ZrO2 in the polar orthorhombic Pca2_1 structure with Y replacing 6.25% and Ce replacing 3.12% of the cations, charge-balanced by vacancies on 1.56% of the O sites, stress-free, one quasi-random Zr29Y2CeO63 cell, single domain, axis 1 the long one and 3 along the polarization as counted from fluorite by r²SCAN+rVV10 → electronic (clamped-ion) part of the piezoelectric coefficient e33 0.59 C m⁻², internal-strain term of e33 -2.06 C m⁻², clamped-ion component C33 of the elastic tensor 413 GPa
solid Hf(C11H19O4)2(NEt2)2 (C11H19O4 has SMILES CC(C)(C)OC(=O)C=C([O-])OC(C)(C)C), molecular crystal, space group P-1, 4 formula units per primitive cell, an ordered model of a disordered crystal by rev-vdW-DF2 → mass per unit volume 1.389 g cm⁻³
P21/c HfO2, clamped to the polar phase's (101) plane at -3% biaxial strain, in its own lowest orientation by HSE06 on r²SCAN+rVV10 geometries (remark: not checked against measurements; the monoclinic phase is strongly distorted) → offset of the highest occupied level from that of the polar Pca2_1 film, aligned at the anions -0.06 eV, ΔE_C relative to the polar Pca21 film (aligned at the anions) 0.04 eV
quartz (SiO2) (space group P3_221), substitutional C impurity at the Si site neighboring a vacancy on the O sublattice, charge -1, spin 1/2, about C1 symmetry, nucleus: O with 1 C at 1.35 Å and 1 Si at 1.69 Å, 1.35 Å from the atom with the most spin by r²SCAN on HSE06 geometries → quadrupolar coupling constant χ of oxygen-17 -9.03 MHz, site spin magnetisation (Voronoi-cell integration) 0.094 electrons
Al adatom on Al/Ti-terminated Cmmm Al2Ti(010), ideal cut, lowest-energy termination, with the a axis shorter than b by RPBE (remark: the same calculation in r2SCAN missed its lab check on pure metals' adatoms; uses lower magnetic states in which it wasn't relaxed) → migration barrier parallel to [100] 0.40 eV, effective diffusion barrier along [100], formation energy plus migration barrier, stoichiometric crystal at 300 °C 1.27 eV, barrier height for migration crosswise to [100] 0.40 eV, diffusion activation energy Q = E_f + E_m across [100], stoichiometric crystal at 300 °C 1.27 eV
isolated neutral Sc–Tl atom pair, lowest electronic state found, positive if the Tl end is positive by scalar-relativistic r²SCAN → electric dipole moment μ(r = 0.3 Å) 2.48 D, electric dipole moment μ(r = 0.35 Å) 2.76 D, electric dipole moment μ(r = 0.4 Å) -0.38 D, electric dipole moment μ(r = 0.45 Å) -1.75 D, electric dipole moment μ(r = 0.5 Å) -2.09 D, electric dipole moment μ(r = 0.6 Å) -4.84 D
H-elimination step cyclo[CH2CH2CH2CHCH]* → cyclo[CH2CH2CHCHCH]* + H* on an Ru(0001) slab by harmonic transition-state theory on rev-vdW-DF2 (remark: this method missed its lab check on barriers) → log₁₀ of the forward rate constant k_f (s⁻¹) at 200 °C 11.8, log₁₀ of the forward rate constant k_f (s⁻¹) at 300 °C 12.0, log₁₀ of the forward rate constant k_f (s⁻¹) at 400 °C 12.2, log10 of the reverse rate constant in s⁻¹ at 300 °C, per site at unit coverages 7.6, log10 of the reaction probability per gas-surface collision at 300 °C 0.0
structurally distorted (100)-oriented cubic TaN with a bare surface, O atom (bonded to Ta of the surface) of reacted N2O (split into N2 (on Ta) and O (on Ta)), coverage 0.65 per nm² by r²SCAN+rVV10 (remark: the thin slab distorts; the surface is metastable, as it has a lower form; other products may be lower) → d(O–Ta_surf) 1.72 Å, height above the topmost non-hydrogen atom of the adsorbate-free surface 1.6 Å
Al,Ta-codoped polar orthorhombic HfO2 (Pca2₁) with 6.25% Al and 6.25% Ta on the cation sites, stress-free, one quasi-random Hf28Al2Ta2O64 cell, lowest unconstrained path found for polarization reversal in 32 formula units by r²SCAN (remark: not checked against measurements) → polarisation switching barrier 33.8 meV per formula unit
gas-phase dissociation GeMeI2 → GeMeI + I by r²SCAN-D4//ωB97X-D3(BJ) (remark: not checked against measurements) → ΔE_diss(0 K) 1.69 eV
Ni(111) with adsorbed CH3N by rev-vdW-DF2 (remark: this method missed its lab check) → ΔE_form with CH4, NH3 and H2 gases as the energy reference 0.43 eV
amorphous In-Zn oxide (In:Zn = 5:1), O atom (bonded to 3 In and 1 Zn; 2.93 Å from the defect) at an O vacancy (charge 0; the missing O was bonded to 4 In; nearest metals In at 2.1 Å, In at 2.2 Å, In at 2.6 Å, In at 2.7 Å and Zn at 3.3 Å) by HSE06 on r²SCAN geometries (remark: such values missed their lab check; a learned potential made the glass; the structure isn't a minimum in HSE06) → ¹⁷O quadrupolar coupling constant C_Q 3.08 MHz